Computed values

## the reaction H2* → 2 H* on Rh(211) precovered with 7.5 O per nm², 1.07 nm² cell
rev-vdW-DF2 results
TS bond distance of the cleaving H–H bond: 1.20 Å
ν$_{imag}$ of the transition state (magnitude, slab frozen): 553 cm^-1
net charge on the adsorbate at the saddle point (Bader partitioning): -0.01 e
ΔE$_{ZPE}$‡ for the forward reaction: -0.05 eV

## step H$_2$* + Cl* → HCl* + H* on Ir(111) with a preadsorbed Cl coverage of 7.8 nm⁻², 1.03 nm² of surface per periodic cell
rev-vdW-DF2 results
remark: the layer rearranges into a higher form than its reference, and a lower one may exist; the search may have missed a lower arrangement of the layer
TS bond distance of the cleaving H–H bond: 1.13 Å
TS H···Cl distance (bond formation): 1.52 Å
ν$_{imag}$ of the transition state (magnitude, slab frozen): 558 cm^-1
net charge on the adsorbate at the saddle point (Bader partitioning): -0.10 e
ΔE$_{ZPE}$‡ for the forward reaction: -0.08 eV

## reaction of adsorbed H$_2$ with adsorbed I to give adsorbed HI and adsorbed H on the (0001) surface of Ti$_5$Si$_3$ terminated by both Si and Ti
rev-vdW-DF2 results
remark: the program warned about an electronic state; the barrier may be too low, as DFT didn't follow the whole path
TS bond distance of the cleaving H–H bond: 1.93 Å
TS H···I distance (bond formation): 1.78 Å
ν$_{imag}$ of the transition state (magnitude, slab frozen): 54 cm^-1
net charge on the adsorbate at the saddle point (Bader partitioning): -0.79 e
ΔE$_{ZPE}$‡ for the forward reaction: -0.11 eV